Computed values

When ScCrO₃ [R3c, #161] is calculated with r2SCAN+rVV10, the density ρ is 4.61 g/cm^3, the ΔE vs. competing phases is 36 meV per atom and the crystal binding energy relative to isolated atoms is 6.47 eV atom⁻¹.
We ran r2SCAN on Sr₂LaOsO₆ [P2₁, #4] and found that its density ρ is 6.80 g/cm^3, its ΔE vs. competing phases is 4 meV per atom and its crystal binding energy relative to isolated atoms is 5.93 eV atom⁻¹.
When TlBi₂O₄Br [Pba2, #32] is calculated with r2SCAN+rVV10, the density ρ is 8.86 g/cm^3, the ΔE vs. competing phases is 197 meV per atom and the crystal binding energy relative to isolated atoms is 3.54 eV atom⁻¹.
We ran r2SCAN+rVV10 on Li₂WO₄(IV) and found that its density ρ is 6.29 g/cm^3, its ΔE vs. competing phases is 18 meV per atom and its crystal binding energy relative to isolated atoms is 5.72 eV atom⁻¹.
We ran r2SCAN+U on double perovskite Ba₂YUO₆ and found that its density ρ is 6.92 g/cm^3 and its ΔE vs. competing phases is 24 meV per atom.
When LiV2O4 [P2/m] is calculated with r2SCAN+U, the density ρ is 4.46 g/cm^3, the ΔE vs. competing phases is 126 meV per atom and the D(EF) is 0.05 per eV per atom.
We ran r2SCAN+rVV10 on KGaF₄ [I-42m, #121] and found that its density ρ is 3.03 g/cm^3, its ΔE vs. competing phases is 133 meV per atom and its crystal binding energy relative to isolated atoms is 4.15 eV atom⁻¹.
When Ge2As4Te3 [P-3m1] is calculated with r2SCAN+rVV10, the density ρ is 5.83 g/cm^3, the ΔE vs. competing phases is 54 meV per atom, the crystal binding energy relative to isolated atoms is 3.08 eV atom⁻¹ and the D(EF) is 0.02 per eV per atom.
We ran r2SCAN on Nb7O12 [R-3] and found that its density ρ is 5.70 g/cm^3, its ΔE vs. competing phases is 148 meV per atom, its crystal binding energy relative to isolated atoms is 6.70 eV atom⁻¹ and its D(EF) is 0.21 per eV per atom.
As measured, InSe (P63/mmc) has a density of 5.55 g/cm³ (hexagonal). We ran r2SCAN on beta-InSe and found that its density ρ is 5.22 g/cm^3, its ΔE vs. competing phases is -61 meV per atom and its crystal binding energy relative to isolated atoms is 3.14 eV atom⁻¹.
When NaPdF₅ [C2/c, #15] is calculated with r2SCAN, the density ρ is 3.78 g/cm^3, the ΔE vs. competing phases is 41 meV per atom and the crystal binding energy relative to isolated atoms is 3.26 eV atom⁻¹.
We ran r2SCAN on HfAuAl [P-6m2, #187] (non-spin-polarized) and found that its density ρ is 12.22 g/cm^3, its crystal binding energy relative to isolated atoms is 5.05 eV atom⁻¹ and its D(EF) is 0.24 per eV per atom.
When ScSBr [Pmmn, #59] is calculated with PBE, the density ρ is 2.91 g/cm^3, the ΔE vs. competing phases is -16 meV per atom and the crystal binding energy relative to isolated atoms is 4.72 eV atom⁻¹.
When CeCo₁₂B₆ [R-3m, #166] is calculated with r2SCAN, the density ρ is 8.11 g/cm^3, the ΔE vs. competing phases is -8 meV per atom, the crystal binding energy relative to isolated atoms is 5.40 eV atom⁻¹ and the D(EF) is 0.47 per eV per atom.
When Mg₂Cr₅S₇ [P1, #1] is calculated with r2SCAN, the density ρ is 3.74 g/cm^3, the ΔE vs. competing phases is 64 meV per atom, the crystal binding energy relative to isolated atoms is 4.02 eV atom⁻¹ and the D(EF) is 0.12 per eV per atom.
Experiment gives Cs3Sb (Fm-3m) a density of 4.4 g/cm³ (cubic). We ran r2SCAN on cubic Cs₃Sb and found that its density ρ is 4.41 g/cm^3, its ΔE vs. competing phases is 7 meV per atom and its crystal binding energy relative to isolated atoms is 1.67 eV atom⁻¹.
When Li₃ScO₂(N₃)₂ [C2/m, #12] is calculated with r2SCAN, the density ρ is 2.46 g/cm^3, the ΔE vs. competing phases is 94 meV per atom and the crystal binding energy relative to isolated atoms is 4.76 eV atom⁻¹.
When Li2MgTiO4 [Pc] is calculated with r2SCAN, the density ρ is 2.79 g/cm^3 and the crystal binding energy relative to isolated atoms is 5.46 eV atom⁻¹.
We ran r2SCAN+rVV10 on Lu₂CI₂ [Ibam, #72] and found that its density ρ is 6.76 g/cm^3, its ΔE vs. competing phases is 227 meV per atom and its crystal binding energy relative to isolated atoms is 4.90 eV atom⁻¹.
We ran r2SCAN on Ba₂Ti₂Ta₃O₉ [P4/mmm, #123] and found that its density ρ is 8.49 g/cm^3, its ΔE vs. competing phases is 6 meV per atom, its crystal binding energy relative to isolated atoms is 6.92 eV atom⁻¹ and its D(EF) is 0.24 per eV per atom.
When Li₂US₃ [C2/m, #12] is calculated with r2SCAN, the density ρ is 4.79 g/cm^3, the ΔE vs. competing phases is -31 meV per atom, the crystal binding energy relative to isolated atoms is 4.61 eV atom⁻¹ and the D(EF) is 0.17 per eV per atom.
When Re₂FeCoB₂ [Pmc2₁, #26] is calculated with r2SCAN, the density ρ is 14.06 g/cm^3, the ΔE vs. competing phases is 135 meV per atom, the crystal binding energy relative to isolated atoms is 6.32 eV atom⁻¹ and the D(EF) is 0.63 per eV per atom.
We ran r2SCAN on Cd₂Ti₄N₃ [R-3m, #166] and found that its density ρ is 6.66 g/cm^3, its crystal binding energy relative to isolated atoms is 5.29 eV atom⁻¹ and its D(EF) is 0.437 per eV per atom.
We ran PBE on La2HfO2N2 [I4/mmm] and found that its density ρ is 7.75 g/cm^3, its ΔE vs. competing phases is 66 meV per atom and its crystal binding energy relative to isolated atoms is 6.86 eV atom⁻¹.